According to GW (G0W0@PBE), TiO2(B) (C2/m) has a calculated band gap of 4.41 eV. In the lab, it shows a band gap of 3.0 eV (TiO2 (B), n-type).
According to PBEsol, CsKMgTe2 (P-4m2) has an E_form of -0.71 eV per atom.
According to PBEsol, NaTaSe3 (R3c) has a minimum optical phonon frequency ω_min at the Γ point (imaginary modes negative) of 30.08 1/cm.
According to PBEsol, RbY2CuS4 (Cmcm) has a density ρ of 4.190 g/cm3, a mean distance to the closest neighbouring atom of 2.566 Å, a unit cell dimension a of 3.922 Å, a b-axis lattice constant of 13.56 Å, a c lattice constant of 13.56 Å and an average nearest-neighbor distance at the 6-coordinate Rb site of 3.225 Å.
At the r2SCAN+D3(BJ) level, SbB7N8 (P-6m2) shows a density of states within about 0.4 eV of the Fermi energy of 0.109 states/eV per atom.
According to optB86b-vdW, Si2CGe (R3m) has a density of states within about 0.2 eV of the Fermi energy of 0.229 states/eV per atom and a Fermi velocity averaged over the Fermi surface of 7.399 10⁵ m/s.
At the PBEsol level, Pb2TiSnO6 (Pmm2) shows a conduction-band effective mass of 0.59 m_0.
At the r2SCAN level, Ga5P2Bi3 (Imm2) (remark: doubtful: it includes the strain energy of another functional's geometry) shows an E_form of -0.12 eV per atom.
According to PBE, ScYTa2O8 (C2) has a calculated lowest direct band-gap energy E_dir of 3.958 eV.
According to PBEsol, PdAuSn8 (C222) (-1.5% biaxial strain in the (001) plane) has a volume per atom of 23.8 A^3/atom.
According to PBE, SrMg2N2 (P-3m1) (-3.6% biaxial strain in the (0001) plane, other dimensions held) has a mean distance to the closest neighbouring atom of 2.223 Å, a shortest bond length from N to its first coordination sphere of 2.104 Å and a maximum first-shell N–neighbour separation r_max of 2.266 Å.
At the PBEsol level, Mn6GaSnC2 (P4/mmm) shows a unit cell dimension a of 5.380 Å, a c lattice constant of 3.802 Å, a density ρ of 8.182 g/cm3 and a mean distance to the closest neighbouring atom of 2.056 Å.